DFT results

rhombohedral Mg13Se7S6 [No. 166]; r2SCAN meta-GGA; crystal density 3.54 g/cm^3; energy above the lowest-energy combination of other phases 19 meV atom⁻¹; atomisation energy per atom 3.77 eV atom⁻¹
hexagonal Hf8S [No. 189]; DFT (PBEsol); crystal density 13.28 g/cm^3; energy above the lowest-energy combination of other phases 96 meV atom⁻¹; total density of states (TDOS) at EF 0.80 per eV per atom
tetragonal RbNaHgSnTe4 [No. 82]; r2SCAN meta-GGA; crystal density 5.00 g/cm^3; energy above the lowest-energy combination of other phases 23 meV atom⁻¹; atomisation energy per atom 2.44 eV atom⁻¹
monoclinic HfO2 [No. 12]; r2SCAN meta-GGA; crystal density 8.04 g/cm^3; energy above the lowest-energy combination of other phases 82 meV atom⁻¹; atomisation energy per atom 7.73 eV atom⁻¹ [lab value: HfO2 (monoclinic, P21/c): cohesive energy 7.6959 eV per atom (0 K); HfO2 (phase not stated): density 10 g/cm³]
KLuO2 [R-3m]; r2SCAN meta-GGA; crystal density 6.72 g/cm^3; energy above the lowest-energy combination of other phases -166 meV atom⁻¹; atomisation energy per atom 5.73 eV atom⁻¹
orthorhombic BaGeN2 [No. 64]; r2SCAN meta-GGA; crystal density 5.96 g/cm^3; energy above the lowest-energy combination of other phases -85 meV atom⁻¹; atomisation energy per atom 4.56 eV atom⁻¹
trigonal HgBS [No. 164]; r2SCAN+rVV10; crystal density 7.75 g/cm^3; energy above the lowest-energy combination of other phases 36 meV atom⁻¹; atomisation energy per atom 3.66 eV atom⁻¹; total density of states (TDOS) at EF 0.13 per eV per atom
rhombohedral Ti3C2O2 [No. 166]; r2SCAN meta-GGA; crystal density 4.37 g/cm^3; energy above the lowest-energy combination of other phases 138 meV atom⁻¹; atomisation energy per atom 6.87 eV atom⁻¹; total density of states (TDOS) at EF 0.10 per eV per atom
kagome CsTi3Bi5; r2SCAN+rVV10; crystal density 8.07 g/cm^3; energy above the lowest-energy combination of other phases -46 meV atom⁻¹; atomisation energy per atom 3.53 eV atom⁻¹; total density of states (TDOS) at EF 0.51 per eV per atom
tetragonal CuZn4O5 [No. 82]; r2SCAN+U+rVV10; crystal density 5.85 g/cm^3; energy above the lowest-energy combination of other phases 75 meV atom⁻¹
trigonal SnGeSb2Te2 [No. 156]; r2SCAN+rVV10; crystal density 6.31 g/cm^3; atomisation energy per atom 3.12 eV atom⁻¹; total density of states (TDOS) at EF 0.016 per eV per atom
rhombohedral Sc2Pt3Zn14 [No. 166], non-spin-polarized; r2SCAN meta-GGA; crystal density 9.05 g/cm^3; atomisation energy per atom 2.83 eV atom⁻¹; total density of states (TDOS) at EF 0.391 per eV per atom
cubic ZrFePo [No. 216]; r2SCAN meta-GGA; crystal density 9.92 g/cm^3; energy above the lowest-energy combination of other phases 405 meV atom⁻¹; atomisation energy per atom 4.26 eV atom⁻¹
rhombohedral In2Mo6Se7 [No. 146]; r2SCAN meta-GGA; crystal density 7.06 g/cm^3; energy above the lowest-energy combination of other phases 54 meV atom⁻¹; atomisation energy per atom 4.25 eV atom⁻¹
orthorhombic ScGaO3 [No. 33]; r2SCAN meta-GGA; crystal density 4.78 g/cm^3; energy above the lowest-energy combination of other phases 36 meV atom⁻¹; atomisation energy per atom 6.01 eV atom⁻¹
hexagonal CdGa4ON4 [No. 186]; r2SCAN meta-GGA; crystal density 6.34 g/cm^3; energy above the lowest-energy combination of other phases 41 meV atom⁻¹; atomisation energy per atom 4.16 eV atom⁻¹
L10 CoNi [P4/mmm]; r2SCAN meta-GGA; crystal density 9.20 g/cm^3; energy above the lowest-energy combination of other phases 11 meV atom⁻¹; atomisation energy per atom 4.68 eV atom⁻¹; total density of states (TDOS) at EF 0.61 per eV per atom
MgP4Te [Pc]; r2SCAN+rVV10; crystal density 3.03 g/cm^3; energy above the lowest-energy combination of other phases 38 meV atom⁻¹; atomisation energy per atom 3.39 eV atom⁻¹
hexagonal Rh3Sn2Bi [No. 189]; r2SCAN meta-GGA; crystal density 10.52 g/cm^3; atomisation energy per atom 4.57 eV atom⁻¹; total density of states (TDOS) at EF 0.31 per eV per atom
monoclinic K3Ga2V3O12 [No. 15]; r2SCAN+U; crystal density 3.73 g/cm^3; energy above the lowest-energy combination of other phases 47 meV atom⁻¹
orthorhombic SrMg(TeO3)2 [No. 62]; r2SCAN meta-GGA; crystal density 5.19 g/cm^3; atomisation energy per atom 4.51 eV atom⁻¹
orthorhombic WO2 [Pnma]; r2SCAN meta-GGA; crystal density 11.00 g/cm^3; energy above the lowest-energy combination of other phases -5 meV atom⁻¹; atomisation energy per atom 6.65 eV atom⁻¹ [lab value: WO2 (P21/c): cohesive energy 6.71 eV per atom (heats of formation); WO2 (monoclinic, P21/c): density 10.82 g/cm³ (X-ray density)]
rhombohedral Pb2SnAs2 [No. 166]; vdW-DF3-opt2; crystal density 8.12 g/cm^3; energy above the lowest-energy combination of other phases 26 meV atom⁻¹; total density of states (TDOS) at EF 0.29 per eV per atom
Zr3Mo3GeC5 [R3m]; DFT (PBEsol); crystal density 7.87 g/cm^3; total density of states (TDOS) at EF 0.35 per eV per atom